Simulation summary

Q: What does optB88-vdW//PBE0-D3(BJ) give for the gas-phase reaction SiBr3CH3 → SiBr2CH3 + Br (remark: not checked against measurements)?
A: The ΔrH(298 K) is 363.7 kJ mol⁻¹.

Task: estimate the B2GP-PLYP-D3(BJ)//ωB97X-D3(BJ) result for the gas-phase dissociative ionization e⁻ + AlMe(iPr) → Al(iPr) + CH3⁺ + 2 e⁻ (remark: not checked against measurements).
Answer: thermodynamic threshold energy at 0 K 11.64 eV

Q: What does r²SCAN give for interstitial C next to interstitial O in diamond cubic Si (Fd-3m) (charge +1, Cs symmetry, atom: the defect's O, with 3 Si as neighbours)?
A: The highest local vibrational mode (LVM) frequency with only this atom allowed to move is 691 cm^-1, the middle principal Einstein frequency of the atom with the rest of the lattice held fixed is 452 cm^-1 and the single-atom vibrational frequency in the softest direction with all other atoms frozen is 273 cm^-1.

Q: What does HSE06 (partly with r²SCAN force constants) + T-matrix and Boltzmann transport give for Zn-site Fe in rhombohedral IGZO (R3m) (RTA at 300 K, ordered configuration, 1×10²⁰ cm⁻³ defects in the +1 charge state with 5 unpaired electrons each, without scattering by free carriers) (remark: the same calculation in r2SCAN missed its lab check on dopants that give free carriers; the defect's scattering is probably a little low; leaves out scattering by the defect's spin or reorientation; the real, disordered material conducts heat much less well)?
A: The phonon frequency f_50 at 50% of the accumulated κph is 1.8 THz and the phonon MFP at 50% thermal conductivity accumulation is 180 nm.